{"formula": "Ca5Ga2N4", "sg": "Cmce", "xc": "PBEsol", "modulus of rigidity [GPa]": 50, "Young's modulus of elasticity [GPa]": 123}
{"formula": "AlS", "sg": "R3m", "xc": "r2SCAN", "modulus of rigidity [GPa]": 16, "Young's modulus of elasticity [GPa]": 40}
{"formula": "Zr2TaC2", "sg": "C2/m", "xc": "r2SCAN", "modulus of rigidity [GPa]": 112, "Young's modulus of elasticity [GPa]": 281}
{"formula": "Mn5Rh6Al", "sg": "Cmmm", "xc": "r2SCAN", "modulus of rigidity [GPa]": 85, "Young's modulus of elasticity [GPa]": 220}
{"formula": "PaAl3", "sg": "P63/mmc", "xc": "r2SCAN", "modulus of rigidity [GPa]": 54, "Young's modulus of elasticity [GPa]": 137}
{"formula": "Cr2B3", "sg": "Cmcm", "xc": "PBEsol", "modulus of rigidity [GPa]": 211, "Young's modulus of elasticity [GPa]": 519}
{"formula": "ordered ZnTe0.125Se0.875", "sg": "F-43m", "xc": "r2SCAN+rVV10", "modulus of rigidity [GPa]": 29, "Young's modulus of elasticity [GPa]": 76}
{"formula": "Ta2Te", "sg": "P4/nmm", "xc": "r2SCAN+rVV10", "modulus of rigidity [GPa]": 29, "Young's modulus of elasticity [GPa]": 77}
{"formula": "CsSc(SeO3)2", "sg": "P63", "xc": "r2SCAN+rVV10", "modulus of rigidity [GPa]": 25, "Young's modulus of elasticity [GPa]": 62}
{"formula": "Ba2Zn5Ge3", "sg": "Ibam", "xc": "r2SCAN+rVV10", "modulus of rigidity [GPa]": 38, "Young's modulus of elasticity [GPa]": 95}
{"formula": "Li2GeO3", "sg": "Cmc21", "xc": "r2SCAN", "modulus of rigidity [GPa]": 45, "Young's modulus of elasticity [GPa]": 112}
{"formula": "HfGeS", "sg": "P4/nmm", "xc": "r2SCAN", "modulus of rigidity [GPa]": 88, "Young's modulus of elasticity [GPa]": 217}
{"formula": "HoGa3", "sg": "P63/mmc", "xc": "r2SCAN", "modulus of rigidity [GPa]": 54, "Young's modulus of elasticity [GPa]": 132}
{"formula": "Hf3Sn2", "sg": "P4/mbm", "xc": "r2SCAN", "modulus of rigidity [GPa]": 67, "Young's modulus of elasticity [GPa]": 170}
{"formula": "Sr2Au2Bi", "sg": "P4/mbm", "xc": "r2SCAN+rVV10", "modulus of rigidity [GPa]": 15, "Young's modulus of elasticity [GPa]": 41}
{"formula": "Hf2ZrP", "sg": "P42/n", "xc": "r2SCAN", "modulus of rigidity [GPa]": 77, "Young's modulus of elasticity [GPa]": 196}
{"formula": "SrPdIn4", "sg": "Cmcm", "xc": "r2SCAN", "modulus of rigidity [GPa]": 28, "Young's modulus of elasticity [GPa]": 73}
{"formula": "SrAu2O4", "sg": "I41/a", "xc": "r2SCAN+rVV10", "modulus of rigidity [GPa]": 46, "Young's modulus of elasticity [GPa]": 121}
{"formula": "CoGaAl", "sg": "Pnma", "xc": "r2SCAN", "modulus of rigidity [GPa]": 69, "Young's modulus of elasticity [GPa]": 172}
{"formula": "MgBeO2", "sg": "I-42d", "xc": "r2SCAN", "modulus of rigidity [GPa]": 76, "Young's modulus of elasticity [GPa]": 197}
{"formula": "beta-ZrNBr", "xc": "r2SCAN+D4", "modulus of rigidity [GPa]": 23, "Young's modulus of elasticity [GPa]": 59}
{"formula": "Li2Cu3Ga", "sg": "R-3m", "xc": "PBEsol", "modulus of rigidity [GPa]": 41, "Young's modulus of elasticity [GPa]": 106}
{"formula": "Pt3CuAs8", "sg": "R-3", "xc": "r2SCAN+rVV10", "modulus of rigidity [GPa]": 76, "Young's modulus of elasticity [GPa]": 192}
{"formula": "Ti3Pd5", "sg": "P4/mmm", "xc": "r2SCAN", "modulus of rigidity [GPa]": 48, "Young's modulus of elasticity [GPa]": 131}
{"formula": "ordered Mg0.6Hg0.4Se", "sg": "I-4m2", "xc": "r2SCAN+rVV10", "modulus of rigidity [GPa]": 15, "Young's modulus of elasticity [GPa]": 41}
{"formula": "YCu5Al7", "sg": "Imm2", "xc": "r2SCAN", "modulus of rigidity [GPa]": 83, "Young's modulus of elasticity [GPa]": 202}
{"formula": "ullmannite-type PdSbTe", "xc": "r2SCAN", "modulus of rigidity [GPa]": 36, "Young's modulus of elasticity [GPa]": 95}
{"formula": "HfAl2Ge", "sg": "I-4m2", "xc": "r2SCAN", "modulus of rigidity [GPa]": 76, "Young's modulus of elasticity [GPa]": 187}
{"formula": "MoAlSi", "sg": "P3212", "xc": "r2SCAN", "modulus of rigidity [GPa]": 132, "Young's modulus of elasticity [GPa]": 322}
{"formula": "Mg4In", "sg": "P21/m", "xc": "r2SCAN", "modulus of rigidity [GPa]": 17, "Young's modulus of elasticity [GPa]": 45}
{"formula": "EuRh2B2N", "sg": "I4/mmm", "xc": "r2SCAN", "modulus of rigidity [GPa]": 79, "Young's modulus of elasticity [GPa]": 208}
{"formula": "pyrochlore Hg2Sb2O7", "xc": "PBEsol", "modulus of rigidity [GPa]": 73, "Young's modulus of elasticity [GPa]": 190}